Formula; Case; Theory; Remark; Result
atomic F adsorbed on hydroxylated rutile SnO2(110), with 4.7 terminal OH and 4.7 bridging OH per nm²; θ = 0.78 nm⁻²; ωB97M-V//r2SCAN+rVV10; "not checked against measurements; depends on the slab's thickness; at best metastable, as a reacted form is lower in r2SCAN+rVV10"; "adsorption energy (negative if bound) -0.84 eV; adsorption energy (against half a free F2 molecule) -0.03 eV"
Si atom adsorbed on the Rh/Si-terminated (100) surface of B20 RhSi; most stable bulk-truncated termination; RPBE; the same calculation in r2SCAN missed its lab check on pure metals' adatoms; "migration barrier (along the faster of two perpendicular surface axes) 0.42 eV; activation energy of diffusion, formation plus migration (along the faster of two perpendicular surface axes, stoichiometric crystal at 300 °C) 1.50 eV; migration barrier (along the slower of two perpendicular surface axes) 0.55 eV; activation energy of diffusion, formation plus migration (along the slower of two perpendicular surface axes, stoichiometric crystal at 300 °C) 1.63 eV; migration barrier counted from the lowest metastable state on its path (along the slower of two perpendicular surface axes) 0.41 eV"
reaction [MoO2(C3H3O4)(OH)(H2O)](aq) ⇌ [MoO2(C3H2O4)(OH)(H2O)]⁻(aq) + H⁺(aq); ligand, in any protonation state: malonate; LC-ωPBE-D3(BJ)/SMD//B3LYP-D4 with no outer waters and a literature proton hydration energy; "the same calculation in ωB97M-V/SMD missed its lab check; the method's mean absolute error on like measurements is 4.1 log units"; pKa at 25 °C -1.4
amorphous Si3N4 with 4.3 NH2 and 4.3 NH per nm²; "reaction N-H* + Hf(NMe2)4 → N-Hf(NMe2)3* + HNMe2 (Hf(NMe2)4 = tetrakis(dimethylamido)hafnium) at a full inhibitor layer of HCOOH (bound by HCOOH + NH2* → CHO2* + NH3; 4.3 per nm²), 1.16 nm² cell, gas at 10 Pa"; transition-state theory on rev-vdW-DF2//r2SCAN+rVV10; "not checked against measurements; an unconfirmed saddle; its edge-sharing tetrahedra may be unusually reactive; one patch of a glass that a learned potential made; the separated products may be too high; the slab has a lower form; with estimated vibrations"; "log10 of the net rate per site in s⁻¹, ignoring competing reactions (150 °C) -2.6; log10 of the net rate per site in s⁻¹, ignoring competing reactions (250 °C) -3.0; log10 of the net rate per site in s⁻¹, ignoring competing reactions (350 °C) -3.2"
a (001) superlattice of rock-salt MgO and BeO; 5 and 1 cation planes in turn, stress-free; r2SCAN+rVV10; not checked against measurements; energy relative to 0.833 rock-salt MgO + 0.167 wurtzite BeO 201.0 meV per formula unit
InCl(OH)⁻ + OH channel of dissociative attachment to InCl(OH)2 in the gas phase; -; r2SCAN-D4//ωB97X-D3(BJ); not checked against measurements; thermochemical threshold energy at 0 K 0.53 eV
gas-phase reaction SeH(OEt) → Se + EtOH; -; ωB97M-V//PBE0-D3(BJ); "not checked against measurements; the products need a change of spin"; "activation enthalpy at 298 K (one step) 169.0 kJ/mol; Gibbs energy of activation at 298 K and 1 bar (one step) 170 kJ/mol; Gibbs energy of activation at 500 K and 1 bar (one step) 171 kJ/mol; Gibbs energy of activation at 700 K and 1 bar (one step) 173 kJ/mol"
a-Si:H with C_H = 10 at.% (simulation cell: H12Si108); reaction Si-Si + NH3 → Si-NH2 + H-Si of one molecule with one Si-Si bond, one Si–Si bond (2.49 Å) chosen for a low-lying TS, with 4 Si around the attacked atom and 4 Si around the leaving atom, whose other bonds lie at 82°, 111° and 132° to it; PBE0-D3(BJ) on r2SCAN+rVV10 geometries; "not checked against measurements; a learned potential made the glass; some cells of the glass have a lower form"; energy of the molecule beside the bond before it reacts (relative to the free gas and the empty glass) -0.11 eV
antipolar Pbca-HfO2 with 12.5% of the host cations replaced by lanthanum and 12.5% by tantalum; fully relaxed Hf24La4Ta4O64 supercell, one special quasi-random structure; r2SCAN+rVV10; "not checked against measurements; the polar phase is strongly distorted"; energy relative to the polar Pca21 phase -9.5 meV per formula unit
fluorinated monoclinic HfO2(-111), with 18.3 F per nm²; "surface Hf atom (bonded to 4 F and 4 O; 2.3 Å below the adsorbate-free surface's top heavy atom) beside intact adsorbed MeOH, coverage 0.76 per nm²"; PBEsol ΔSCF on r2SCAN+rVV10 geometries; "its lab check passed, but had no case like this; the surface is metastable, as it has a lower form; its calibration, in a metal, may not carry over; a bond of the surface opens; less sure for a transition metal in a compound"; core-level Hf 4f7/2 binding energy (from the vacuum level of the adsorbate-free surface, calibrated to one measured line) 24.33 eV
amorphous In-Ga oxide (In:Ga = 1:1); O atom (bonded to 3 Ga at 1.83 to 2.05 Å) (the higher in coupling of 2 such), defect-free, quenched sample 3; r²SCAN; "such values missed their lab check; a learned potential made the glass"; "quadrupole coupling C_Q of ¹⁷O 4.91 MHz; field-gradient asymmetry η 0.42"
gaseous MoH2Cp2; N2 bath gas at 100 Pa, reactant at 10 Pa; unimolecular rate theory on ωB97M-V//PBE0-D3(BJ); "this method missed its lab check on main-group rates; the fastest channel needs a change of spin, so may be far slower; spin-contaminated"; "log10 of an upper bound on the total one-step unimolecular decomposition rate in s⁻¹ (100 °C) -5.7; log10 of an upper bound on the total one-step unimolecular decomposition rate in s⁻¹ (200 °C) -1.3; log10 of an upper bound on the total one-step unimolecular decomposition rate in s⁻¹ (300 °C) 1.6; log10 of an upper bound on the total one-step unimolecular decomposition rate in s⁻¹ (400 °C) 3.7; temperature at which an upper bound on the total one-step unimolecular decomposition rate reaches 0.01 s⁻¹ 180 °C"